Calculated properties

In2Al2P3Sb in R3m by r²SCAN → lowest zone-centre optic mode frequency (negative when imaginary) 44.80 cm-1
K4Na2PBi in P-6m2, #187 by GGA-PBEsol → ΔHf -0.32 eV per atom
Ba2SrNa in P4mm by PET-MAD-S 1.6 (machine-learned potential) → bulk modulus B 8 GPa
La2PdCuZn4 in Amm2 by optB86b-vdW → density of states within about 0.2 eV of the Fermi energy 0.464 states/eV per atom
ZnSe in P3m1, +3% biaxial strain in the (0001) plane by r²SCAN → lattice strain Δd/d0 of the (0001) planes -1.730 %
HfZr2N4 in Cm by GGA-PBEsol → bulk modulus B 199 GPa
TiAl3-type Pd3In, biaxially strained by +2% in the (110) plane, cell otherwise fixed by LDA → calculated band gap 0.00 eV
ReRhCoSi in F-43m, #216 by HSE06 → ΔHf -0.09 eV per atom
Ir2CoNi in C2/m by MACE-MPA-0 (machine-learned potential) → arithmetic mean of the Voigt and Reuss shear moduli 157.6 GPa, Young's modulus (Voigt–Reuss–Hill average) 401.1 GPa, Poisson's ratio νH in the Hill approximation 0.273, polycrystalline P-wave velocity 5.601 km s⁻¹, isotropic aggregate VS 3.132 km s⁻¹, elastic-constant Debye temperature TD 441.7 K
Cu2CdPbS2Se2 in Fmm2, #42 by PET-MAD-S 1.6 (machine-learned potential) → atomic volume 23.7 A^3/atom
Hg5Se4Te in R3m, #160 by HSE06 → ΔHf -0.30 eV per atom
beta-TiCu3, ε_[100] = -1.5%, uniaxial by EAM (force field) → ΔE vs. the undeformed cell 1.724 meV per atom, uniaxial stress (+ tensile, − compressive) -2.807 GPa